First-principles data

| formula | system | functional | remark | result |
|---|---|---|---|---|
| the aqueous oxidation of the Ge-H bond of GeH(SiH3)2-H (a cluster model of SiGe) by peracetic acid with HF | 3 further explicit waters, etchant at 1 mol/L, its parts already together, one-step oxidation | PBE0-D3(BJ)/SMD//B3LYP-D4 | this method missed its lab check; B3LYP-D4 and ωB97M-V disagree, so the saddle may be misplaced; ωB97M-V's barriers for Ge and SiGe are far above those from measured etch rates | maximum Gibbs energy rise from the reactants or any minimum to a later transition state at 25 °C 97.7 kJ mol⁻¹; common logarithm of the transition-state theory (TST) rate per bond per second with 1 molar pre-associated etchant at 25 °C -4.3 |
| the aqueous cleavage of the Ga-O bond of GaCl2(H2O)-OGa(OH)2(H2O) (a cluster model of Ga2O3) by F⁻ | 3 further explicit waters, etchant at 1 mol/L, a path on which the metal first binds the new group | r2SCAN-D4/SMD//B3LYP-D4 | this method missed its lab check; the metal has fewer neighbors than in many solids, so may react far more easily than its film; the metal may hold too few waters; ωB97M-V's barriers on metals are below measured ones; forms with a further bridge, which can be much lower, were left out | maximum Gibbs energy rise from the reactants or any minimum to a later transition state at 25 °C 24.5 kJ mol⁻¹; common logarithm of the transition-state theory (TST) rate per bond per second in 1 molar etchant at 25 °C 8.5 |
| Si–Ge bond cleavage in Si(OH)₃-Ge(GeH₃)₃ (a cluster model of SiGe) by HF in aqueous solution | associative pathway, 3 additional explicit waters, etchant concentration 1 mol/L | LC-ωPBE-D3(BJ)/SMD//B3LYP-D4 | this method missed its lab check; ωB97M-V's barriers for Ge and SiGe are far above those from measured etch rates | maximum Gibbs energy rise from the reactants or any minimum to a later transition state at 25 °C 64.7 kJ mol⁻¹; common logarithm of the transition-state theory (TST) rate per bond per second in 1 molar etchant at 25 °C 1.5 |
| breaking of the In-P bond in a cluster model of InP, In(OH)₂(H₂O)-PH₂, on reaction with OH⁻ in the aqueous phase | reactants plus 6 explicit H2O, etchant conc. 1 M, hydrolysis route | ωB97M-V/SMD//B3LYP-D4 | this method missed its lab check; the metal has fewer neighbors than in many solids, so may react far more easily than its film; the metal may hold too few waters; ωB97M-V's barriers on metals are below measured ones | maximum Gibbs energy rise from the reactants or any minimum to a later transition state at 25 °C 99.3 kJ mol⁻¹; common logarithm of the transition-state theory (TST) rate per bond per second in 1 molar etchant at 25 °C -4.6 |
| rupture of the Si-O bond between SiF₃ and OAl(OH)₃ in the monoanionic Al silicate cluster by the OH⁻ anion in water | associative pathway, 3 additional explicit waters, etchant concentration 1 mol/L | PBE0-D3(BJ)/SMD//B3LYP-D4 | this method missed its lab check; continuum solvation is poor at so high a charge; the metal has fewer neighbors than in many solids, so may react far more easily than its film; the metal may hold too few waters; forms with a further bridge, which can be much lower, were left out | maximum Gibbs energy rise from the reactants or any minimum to a later transition state at 25 °C 74.8 kJ mol⁻¹; common logarithm of the transition-state theory (TST) rate per bond per second in 1 molar etchant at 25 °C -0.3 |
| cleavage of the Si-H bond of SiH₂(GeH₃)-H (a cluster model of SiGe) by HF with H₃O⁺ in aqueous solution | 3 more waters included explicitly, 1 mol dm⁻³ etchant with its components already associated, proceeds directly with no adduct | r2SCAN-D4/SMD//B3LYP-D4 | this method missed its lab check | maximum Gibbs energy rise from the reactants or any minimum to a later transition state at 25 °C 86.5 kJ mol⁻¹; common logarithm of the transition-state theory (TST) rate per bond per second with 1 molar pre-associated etchant at 25 °C -2.4 |
| aqueous cleavage of the Si-As bond of SiH2(OH)-AsH2 (a cluster model of arsenic-doped silicon) by water (helped by NH3) | microsolvated by 3 extra waters, 1 mol/L etchant, associative route, not the most favorable path found | r2SCAN-D4/SMD//B3LYP-D4 | this method missed its lab check | maximum Gibbs energy rise from the reactants or any minimum to a later transition state at 25 °C 50.2 kJ mol⁻¹ |
| reaction of F⁻ with SiH₃-SiH₃ in water breaking the Si-Si bond (cluster model of Si) | associative pathway, 2 additional explicit waters, etchant concentration 1 mol/L | r2SCAN-D4/SMD//B3LYP-D4 | this method missed its lab check; rough, as its top isn't a saddle | maximum Gibbs energy rise from the reactants or any minimum to a later transition state at 25 °C 79.5 kJ mol⁻¹; common logarithm of the transition-state theory (TST) rate per bond per second in 1 molar etchant at 25 °C -1.1 |
| the aqueous cleavage of the Zn-O bond of Zn(OH)(H2O)2-OSn(OH)3 (a cluster model of an oxide of In, Ga, Zn or Sn, such as IGZO or ITO) by HF with H3O⁺ | 3 further explicit waters, etchant at 1 mol/L, its parts already together, a path on which the metal first binds the new group | LC-ωPBE-D3(BJ)/SMD//B3LYP-D4 | this method missed its lab check; the metal has fewer neighbors than in many solids, so may react far more easily than its film; the metal may hold too few waters; ωB97M-V's barriers on metals are below measured ones; forms with a further bridge, which can be much lower, were left out | maximum Gibbs energy rise from the reactants or any minimum to a later transition state at 25 °C 38.2 kJ mol⁻¹; common logarithm of the transition-state theory (TST) rate per bond per second with 1 molar pre-associated etchant at 25 °C 6.1 |
| Si–O bond cleavage in SiF₃-OHf(OH)₃ (hafnium silicate cluster model) by OH⁻ in aqueous solution | microsolvated by 3 extra waters, 1 mol/L etchant, associative route, not the most favorable path found | r2SCAN-D4/SMD//B3LYP-D4 | this method missed its lab check; the metal has fewer neighbors than in many solids, so may react far more easily than its film; the metal may hold too few waters; forms with a further bridge, which can be much lower, were left out | maximum Gibbs energy rise from the reactants or any minimum to a later transition state at 25 °C 57.4 kJ mol⁻¹ |
| Ge-Ge bond cleavage by F⁻ in the germanium cluster model GeH₂(GeH₃)-GeH₃ in water | 2 extra explicit H2O, [etchant] = 1 M, direct, adduct-free alternative to the lowest pathway found | PBE0-D3(BJ)/SMD//B3LYP-D4 | this method missed its lab check; rough, as a constrained structure stands in for a saddle; ωB97M-V's barriers for Ge and SiGe are far above those from measured etch rates | maximum Gibbs energy rise from the reactants or any minimum to a later transition state at 25 °C 147.8 kJ mol⁻¹ |
| Si-N bond-breaking reaction in wet etching of silicon nitride by aqueous H₃PO₄ plus H₃O⁺ (cluster model Si(OH)F₂-NHSiH₃) | with 3 extra water molecules treated explicitly, 1 mol L⁻¹ preassembled etchant, via an associative pathway | PBE0-D3(BJ)/SMD//B3LYP-D4 | this method missed its lab check; ωB97M-V's Si-N barriers are far below those from measured etch rates | maximum Gibbs energy rise from the reactants or any minimum to a later transition state at 25 °C 54.5 kJ mol⁻¹; common logarithm of the transition-state theory (TST) rate per bond per second with 1 molar pre-associated etchant at 25 °C 3.3 |
| the aqueous cleavage of the Si-Si bond of SiH(OSiH3)(SiH3)-SiH3 (a cluster model of silicon's native oxide) by F⁻ with NH4⁺ | 3 further explicit waters, etchant at 1 mol/L, its parts already together, an alternative to the lowest path found, direct path with no adduct | PBE0-D3(BJ)/SMD//B3LYP-D4 | this method missed its lab check | maximum Gibbs energy rise from the reactants or any minimum to a later transition state at 25 °C 77.8 kJ mol⁻¹ |
| Si–N bond-breaking reaction of Si(NH₂)₂(OH)-N(SiH₃)₂ (a cluster representing silicon nitride) with F⁻ and NH₄⁺ in water | with 3 extra water molecules treated explicitly, 1 mol L⁻¹ preassembled etchant, via an associative pathway | LC-ωPBE-D3(BJ)/SMD//B3LYP-D4 | this method missed its lab check; probably overstates the barrier, as another protonated group would leave first; ωB97M-V's Si-N barriers are far below those from measured etch rates | maximum Gibbs energy rise from the reactants or any minimum to a later transition state at 25 °C 69.9 kJ mol⁻¹; common logarithm of the transition-state theory (TST) rate per bond per second with 1 molar pre-associated etchant at 25 °C 0.5 |
| aqueous hydrolytic cleavage of the Si-O bond of Si(OSiH₃)₂F-OSiH₃ (SiO₂ cluster model) with acetic acid assistance | associative pathway, 3 additional explicit waters, etchant concentration 1 mol/L | PBE0-D3(BJ)/SMD//B3LYP-D4 | this method missed its lab check | maximum Gibbs energy rise from the reactants or any minimum to a later transition state at 25 °C 61.8 kJ mol⁻¹; common logarithm of the transition-state theory (TST) rate per bond per second in 1 molar etchant at 25 °C 2.0 |
| aqueous-phase reaction of H2O with Ge(GeH₃)(OH)₂-GeH₃ (Ge cluster model) that breaks the Ge-Ge bond | direct reaction in pure water with no adduct, 6 more waters included explicitly, alternative to the lowest route found | ωB97M-V/SMD//B3LYP-D4 | this method missed its lab check; ωB97M-V's barriers for Ge and SiGe are far above those from measured etch rates | maximum Gibbs energy rise from the reactants or any minimum to a later transition state at 25 °C 132.7 kJ mol⁻¹ |
| Si–H oxidation reaction of SiF₃-H with the ClO⁻ ion in aqueous solution | microsolvated by 3 additional H2O, etchant at 1 M, multistep oxidative route, not the lowest identified | PBE0-D3(BJ)/SMD//B3LYP-D4 | this method missed its lab check; rough, as a constrained structure stands in for a saddle; only the oxidant's O transfer was searched, and its Cl transfer may be much faster | maximum Gibbs energy rise from the reactants or any minimum to a later transition state at 25 °C 42.9 kJ mol⁻¹ |
| Si-O bond cleavage of cluster Si(C₆H₅)(OH)₂-OSiH₃ (modelling a low-k film or a silane monolayer) by aqueous F⁻ | associative pathway, 3 additional explicit waters, etchant concentration 1 mol/L | ωB97M-V/C-PCM//B3LYP-D4 | this method missed its lab check | maximum Gibbs energy rise from the reactants or any minimum to a later transition state at 25 °C 55.3 kJ mol⁻¹; common logarithm of the transition-state theory (TST) rate per bond per second in 1 molar etchant at 25 °C 3.1 |
| SiH(SiH₃)₂-H + F⁻ (aqueous Si-H cleavage, Si cluster model) | 6 extra explicit H2O, [etchant] = 1 M, direct, adduct-free alternative to the lowest pathway found | PBE0-D3(BJ)/SMD//B3LYP-D4 | this method missed its lab check | maximum Gibbs energy rise from the reactants or any minimum to a later transition state at 25 °C 116.8 kJ mol⁻¹ |
| OH⁻ cleavage of the Si–H bond of SiH₂(NH₂)–H in water, a hydrogen-rich nitride or polysilazane cluster model | microsolvated by 3 extra waters, 1 mol/L etchant, associative route, not the most favorable path found | r2SCAN-D4/SMD//B3LYP-D4 | this method missed its lab check | maximum Gibbs energy rise from the reactants or any minimum to a later transition state at 25 °C 47.0 kJ mol⁻¹ |
| acid hydrolysis of the Si-H bond of SiH₂(GeH₃)-H (a cluster model of SiGe) with H₃O⁺ in aqueous solution | with 3 extra water molecules treated explicitly, 1 mol L⁻¹ etchant, direct pathway involving no adduct | ωB97M-V/C-PCM//B3LYP-D4 | this method missed its lab check; probably too high, as the hydronium must stay beside the bond | maximum Gibbs energy rise from the reactants or any minimum to a later transition state at 25 °C 131.3 kJ mol⁻¹; common logarithm of the transition-state theory (TST) rate per bond per second in 1 molar etchant at 25 °C -10.2 |
| Si-N bond breaking by H2O (aqueous, Si3N4 cluster model Si(OH)₃-NHSiH₃) | no extra explicit waters, [etchant] = 1 mol/L, direct path with no adduct formed | ωB97M-V/C-PCM//B3LYP-D4 | this method missed its lab check; ωB97M-V's Si-N barriers are far below those from measured etch rates | maximum Gibbs energy rise from the reactants or any minimum to a later transition state at 25 °C 139.7 kJ mol⁻¹; per-bond log10 TST rate (rate in s⁻¹) in water alone at T = 25 °C -11.7 |
| Si–O bond cleavage in Si(OSiH₃)F₂-OSiH₃ (a cluster model of SiO₂) by H₃PO₄ in aqueous solution | microsolvated with 1 extra explicit H₂O, c(etchant) = 1 mol L⁻¹, associative mechanism, an alternative to the lowest path found | LC-ωPBE-D3(BJ)/SMD//B3LYP-D4 | this method missed its lab check | maximum Gibbs energy rise from the reactants or any minimum to a later transition state at 25 °C 63.6 kJ mol⁻¹ |
| aqueous cleavage of the Ti-N bond of Ti(OOH)(OH)2-NHTi(OH)3 (a cluster model of titanium nitride in peroxide) by OH⁻ | reactants plus 3 explicit H2O, etchant conc. 1 M, hydrolysis route | ωB97M-V/SMD//B3LYP-D4 | this method missed its lab check; the metal has fewer neighbors than in many solids, so may react far more easily than its film; the metal may hold too few waters; ωB97M-V's barriers on metals are below measured ones; forms with a further bridge, which can be much lower, were left out | maximum Gibbs energy rise from the reactants or any minimum to a later transition state at 25 °C 23.9 kJ mol⁻¹; common logarithm of the transition-state theory (TST) rate per bond per second in 1 molar etchant at 25 °C 8.6 |
| scission of the hafnium–oxygen bond of Hf(OH)₃-OTi(OH)₃, a cluster model of doped or mixed HfO₂, by HCl in water | with 3 extra waters treated explicitly, 1 mol L⁻¹ preassembled etchant, metal first coordinates the incoming group | ωB97M-V/SMD//B3LYP-D4 | this method missed its lab check; the metal has fewer neighbors than in many solids, so may react far more easily than its film; the metal may hold too few waters; ωB97M-V's barriers on metals are below measured ones; forms with a further bridge, which can be much lower, were left out | maximum Gibbs energy rise from the reactants or any minimum to a later transition state at 25 °C 64.8 kJ mol⁻¹; common logarithm of the transition-state theory (TST) rate per bond per second with 1 molar pre-associated etchant at 25 °C 1.4 |
| Si–N bond cleavage in the silicon nitride cluster model Si(NHSiH₃)(NH₂)₂-NHSiH₃ by two HF molecules in aqueous solution | with 3 extra water molecules treated explicitly, 1 mol L⁻¹ preassembled etchant, via an associative pathway | ωB97M-V/SMD//B3LYP-D4 | this method missed its lab check; probably overstates the barrier, as another protonated group would leave first; ωB97M-V's Si-N barriers are far below those from measured etch rates | maximum Gibbs energy rise from the reactants or any minimum to a later transition state at 25 °C 45.0 kJ mol⁻¹; common logarithm of the transition-state theory (TST) rate per bond per second with 1 molar pre-associated etchant at 25 °C 4.9 |
| breaking of the Sn-O bond in a cluster model of SnO₂, Sn(OH)F₂-OSn(OH)₃, on reaction with HF₂⁻ in the aqueous phase | microsolvated by 3 extra waters, 1 mol/L etchant, metal binds the entering ligand first | LC-ωPBE-D3(BJ)/SMD//B3LYP-D4 | this method missed its lab check; the metal has fewer neighbors than in many solids, so may react far more easily than its film; the metal may hold too few waters; ωB97M-V's barriers on metals are below measured ones; forms with a further bridge, which can be much lower, were left out | maximum Gibbs energy rise from the reactants or any minimum to a later transition state at 25 °C 85.3 kJ mol⁻¹; common logarithm of the transition-state theory (TST) rate per bond per second in 1 molar etchant at 25 °C -2.2 |
| cleavage of the Si–N bond of the silicon nitride cluster model Si(NH₂)₃-NH₂ by H₃PO₄ in aqueous solution | 1 explicit waters beyond the reactants, c(etchant) = 1 mol/L, associative | LC-ωPBE-D3(BJ)/SMD//B3LYP-D4 | this method missed its lab check; ωB97M-V's Si-N barriers are far below those from measured etch rates | maximum Gibbs energy rise from the reactants or any minimum to a later transition state at 25 °C 45.5 kJ mol⁻¹; common logarithm of the transition-state theory (TST) rate per bond per second in 1 molar etchant at 25 °C 4.8 |
| the aqueous cleavage of the Ti-N bond of TiF3-NH2 (a cluster model of the oxidised surface of a nitride of Ti) by water | 3 further explicit waters, in pure water, hydrolysis | PBE0-D3(BJ)/SMD//B3LYP-D4 | this method missed its lab check; the metal has fewer neighbors than in many solids, so may react far more easily than its film; the metal may hold too few waters; ωB97M-V's barriers on metals are below measured ones | maximum Gibbs energy rise from the reactants or any minimum to a later transition state at 25 °C 45.8 kJ mol⁻¹; per-bond log10 TST rate (rate in s⁻¹) in water alone at T = 25 °C 4.8 |
| the aqueous cleavage of the B-O bond of B(OH)F-OSi(OH)3 (a cluster model of borosilicate glass) by HF with H3PO4 | 3 further explicit waters, etchant at 1 mol/L, its parts already together, associative path | LC-ωPBE-D3(BJ)/SMD//B3LYP-D4 | this method missed its lab check; rough, as its top isn't a saddle | maximum Gibbs energy rise from the reactants or any minimum to a later transition state at 25 °C 53.4 kJ mol⁻¹; common logarithm of the transition-state theory (TST) rate per bond per second with 1 molar pre-associated etchant at 25 °C 3.4 |
| Si–Si bond oxidation in Si(OH)₃-SiH₂SiH₃ (Si cluster model) by aqueous HO₂⁻ | with 3 extra water molecules treated explicitly, 1 mol L⁻¹ etchant, oxidation via a multistep mechanism | LC-ωPBE-D3(BJ)/SMD//B3LYP-D4 | this method missed its lab check | maximum Gibbs energy rise from the reactants or any minimum to a later transition state at 25 °C 64.2 kJ mol⁻¹; common logarithm of the transition-state theory (TST) rate per bond per second in 1 molar etchant at 25 °C 1.5 |
| wet-chemical oxidation of the Si-Ge bond in SiGe (Si(OH)₃-GeH₃ cluster) by F⁻-containing aqueous H₂O₂ | 3 more H2O in the explicit shell, preassociated etchant at 1 mol/L, alternative to the lowest route, oxidation via several elementary steps | ωB97M-V/SMD//B3LYP-D4 | this method missed its lab check; ωB97M-V's barriers for Ge and SiGe are far above those from measured etch rates | maximum Gibbs energy rise from the reactants or any minimum to a later transition state at 25 °C 66.9 kJ mol⁻¹ |